Calculated properties

Task: estimate the r²SCAN result for BiLi2AsF12 [P-1, triclinic] ((001) biaxial strain, ε = +1.6%).
Answer: energy difference ΔE with respect to the unstrained lattice 0.943 meV per atom and average in-plane stress (σ_xx + σ_yy)/2 (tensile > 0) 0.721 GPa

Q: What does PBE give for HgPd5 [P3m1, trigonal] ((11-20) biaxial strain, ε = -1%)?
A: The energy difference ΔE with respect to the unstrained lattice is 1.232 meV per atom and the average in-plane stress (σ_xx + σ_yy)/2 (tensile > 0) is -1.322 GPa.

Q: What does PET-OMat-S (machine-learned potential) give for Ga2AlAs3 [Imm2] (+0.8% biaxial strain in the (001) plane)?
A: The energy difference ΔE with respect to the unstrained lattice is 0.977 meV per atom and the average in-plane stress (σ_xx + σ_yy)/2 (tensile > 0) is 0.814 GPa.

Q: What does PET-OMat-S (machine-learned potential) give for NiCoFe2B2 [Pma2, orthorhombic] ((001) biaxial strain, ε = +1%)?
A: The energy difference ΔE with respect to the unstrained lattice is 1.959 meV per atom and the average in-plane stress (σ_xx + σ_yy)/2 (tensile > 0) is 3.490 GPa.

Q: What does PET-OMAD-S (machine-learned potential) give for K2NiF4-type strontium orthostannate [I4/mmm, tetragonal] ((100) biaxial strain, ε = +2%)?
A: The energy difference ΔE with respect to the unstrained lattice is 9.492 meV per atom and the average in-plane stress (σ_xx + σ_yy)/2 (tensile > 0) is 4.957 GPa.

Task: estimate the MACE-MPA-0 (machine-learned potential) result for EuGeN2 [P3m1, trigonal] ([1-100] axis strained uniaxially by -1.2%) (remark: doubtful: it relaxed to a cell whose proportions differ from the given one's by over 8%).
Answer: energy difference ΔE with respect to the unstrained lattice 0.671 meV per atom and σ_uniaxial (tensile > 0) -1.163 GPa

Q: What does LDA give for LiScTe4 [P21/c] (+1.5% shear strain between [010] and [001])?
A: The energy difference ΔE with respect to the unstrained lattice is 0.269 meV per atom and the shear stress σ_s is 0.234 GPa.

Task: estimate the SevenNet-l3i5 (machine-learned potential) result for SnGe13 [Cm, monoclinic] ((010) in-plane biaxial strain of -3%, no out-of-plane cell relaxation).
Answer: energy difference ΔE with respect to the unstrained lattice 19.93 meV per atom and average in-plane stress (σ_xx + σ_yy)/2 (tensile > 0) -4.729 GPa

Q: What does MACE-MPA-0 (machine-learned potential) give for BiFeZr2Te2 [P-4m2, tetragonal] ((001) biaxial strain, ε = -3%)?
A: The energy difference ΔE with respect to the unstrained lattice is 18.96 meV per atom and the average in-plane stress (σ_xx + σ_yy)/2 (tensile > 0) is -4.512 GPa.

Q: What does rigid-ion Morse (force field) give for θ-alumina ([010] axis strained uniaxially by +1.5%)?
A: The energy difference ΔE with respect to the unstrained lattice is 1.871 meV per atom and the σ_uniaxial (tensile > 0) is 4.398 GPa.

Task: estimate the PBEsol result for ordered Sn0.25Ge0.125Si0.625 [Cm, monoclinic] ([001] axis strained uniaxially by +2.4%).
Answer: energy difference ΔE with respect to the unstrained lattice 3.677 meV per atom and σ_uniaxial (tensile > 0) 2.172 GPa

Q: What does LDA give for molybdenum trioxide [Pna21, orthorhombic] (+0.75% shear deformation between [001] and [010])?
A: The energy difference ΔE with respect to the unstrained lattice is 0.189 meV per atom and the shear stress σ_s is 0.449 GPa.

Q: What does PET-OMat-S (machine-learned potential) give for Ag2CuAl9 [P4/mmm] (+1.6% biaxial strain in the (001) plane)?
A: The energy difference ΔE with respect to the unstrained lattice is 2.269 meV per atom and the average in-plane stress (σ_xx + σ_yy)/2 (tensile > 0) is 1.391 GPa.

Q: What does RPBE give for zinc selenide ((001) biaxial strain, ε = -1%)?
A: The energy difference ΔE with respect to the unstrained lattice is 0.891 meV per atom and the average in-plane stress (σ_xx + σ_yy)/2 (tensile > 0) is -0.616 GPa.

Task: estimate the PBE+D3(BJ) result for Pt2TiSe6 [P-3m1, trigonal] ((0001) in-plane biaxial strain of +2.4%, no out-of-plane cell relaxation).
Answer: energy difference ΔE with respect to the unstrained lattice 13.79 meV per atom and average in-plane stress (σ_xx + σ_yy)/2 (tensile > 0) 4.342 GPa

Task: estimate the MACE-MPA-0 (machine-learned potential) result for TiZrBa2O6 [P4/mmm, tetragonal] ([110] axis strained uniaxially by +0.75%).
Answer: energy difference ΔE with respect to the unstrained lattice 0.573 meV per atom and σ_uniaxial (tensile > 0) 1.714 GPa

Q: What does r²SCAN give for ScYSi2O7 [C2, monoclinic] ((001) biaxial strain, ε = +1.2%)?
A: The energy difference ΔE with respect to the unstrained lattice is 2.503 meV per atom and the average in-plane stress (σ_xx + σ_yy)/2 (tensile > 0) is 2.731 GPa.

Q: What does PBEsol give for Mg3CdS2Se2 [Cmm2, orthorhombic] ((001) biaxial strain, ε = +0.75%)?
A: The energy difference ΔE with respect to the unstrained lattice is 0.338 meV per atom and the average in-plane stress (σ_xx + σ_yy)/2 (tensile > 0) is 0.319 GPa.

Task: estimate the PBEsol result for AlIn2N3 [Cmc21, orthorhombic] (-3% axial strain along [010] at fixed cross-section).
Answer: energy difference ΔE with respect to the unstrained lattice 10.85 meV per atom and σ_uniaxial (tensile > 0) -8.101 GPa

Task: estimate the rigid-ion Morse (force field) result for B1 zinc oxide ((001) biaxial strain, ε = -1.6%).
Answer: energy difference ΔE with respect to the unstrained lattice 5.605 meV per atom and average in-plane stress (σ_xx + σ_yy)/2 (tensile > 0) -6.489 GPa

Q: What does PET-OMat-S (machine-learned potential) give for FeB-type titanium monosilicide [Pnma, orthorhombic] ((001) in-plane biaxial strain of -2.25%, no out-of-plane cell relaxation)?
A: The energy difference ΔE with respect to the unstrained lattice is 17.39 meV per atom and the average in-plane stress (σ_xx + σ_yy)/2 (tensile > 0) is -8.712 GPa.

Task: estimate the PBE+D4 result for Bi8Te9 [R-3m] (+1.5% biaxial strain in the (0001) plane).
Answer: energy difference ΔE with respect to the unstrained lattice 3.213 meV per atom and average in-plane stress (σ_xx + σ_yy)/2 (tensile > 0) 0.979 GPa

Q: What does CHGNet 0.3.0 (machine-learned potential) give for chromium nitride [P-6m2, hexagonal] (+3.38% shear deformation between [1-100] and [11-20])?
A: The energy difference ΔE with respect to the unstrained lattice is 2.063 meV per atom and the shear stress σ_s is 2.636 GPa.

Q: What does LDA give for Li2GeWO6 [R-3, rhombohedral] ((10-10) biaxial strain, ε = +1.2%)?
A: The energy difference ΔE with respect to the unstrained lattice is 3.162 meV per atom and the average in-plane stress (σ_xx + σ_yy)/2 (tensile > 0) is 4.427 GPa.

Q: What does PET-OMat-S (machine-learned potential) give for Ba2PCl [R-3m, rhombohedral] ([1-100] axis strained uniaxially by +3%)?
A: The energy difference ΔE with respect to the unstrained lattice is 4.361 meV per atom and the σ_uniaxial (tensile > 0) is 1.314 GPa.

Q: What does PET-OMat-S (machine-learned potential) give for 2H-gallium antimonide ((10-10) biaxial strain, ε = -1%)?
A: The energy difference ΔE with respect to the unstrained lattice is 1.825 meV per atom and the average in-plane stress (σ_xx + σ_yy)/2 (tensile > 0) is -0.981 GPa.

Q: What does LDA give for Fe3VN [P4/mmm, tetragonal] ((110) biaxial strain, ε = -1.5%) (remark: doubtful)?
A: The energy difference ΔE with respect to the unstrained lattice is 8.310 meV per atom and the average in-plane stress (σ_xx + σ_yy)/2 (tensile > 0) is -9.038 GPa.

Task: estimate the PBE result for Ga5AlP6 [Cm, monoclinic] ((100) in-plane biaxial strain of +2%, no out-of-plane cell relaxation).
Answer: energy difference ΔE with respect to the unstrained lattice 9.352 meV per atom and average in-plane stress (σ_xx + σ_yy)/2 (tensile > 0) 3.589 GPa

Q: What does PET-MAD-S 1.6 (machine-learned potential) give for Sc6GaN7 [Immm] (-1% biaxial strain in the (100) plane)?
A: The energy difference ΔE with respect to the unstrained lattice is 3.328 meV per atom and the average in-plane stress (σ_xx + σ_yy)/2 (tensile > 0) is -4.920 GPa.

Q: What does PET-OMAD-S+D3(BJ) (machine-learned potential) give for Na2K2OI2 [I4/mmm, tetragonal] ((001) in-plane biaxial strain of +3.6%, no out-of-plane cell relaxation)?
A: The energy difference ΔE with respect to the unstrained lattice is 9.141 meV per atom and the average in-plane stress (σ_xx + σ_yy)/2 (tensile > 0) is 1.305 GPa.

Task: estimate the SevenNet-0 (machine-learned potential) result for Zn3InAlO6 [R3m] (+1.5% uniaxial strain along [11-20], other dimensions held).
Answer: energy difference ΔE with respect to the unstrained lattice 1.744 meV per atom and σ_uniaxial (tensile > 0) 3.081 GPa

Task: estimate the PBE result for cubic strontium titanate [Pm-3m, cubic] ([001] axis strained uniaxially by +2%).
Answer: energy difference ΔE with respect to the unstrained lattice 3.608 meV per atom and σ_uniaxial (tensile > 0) 4.851 GPa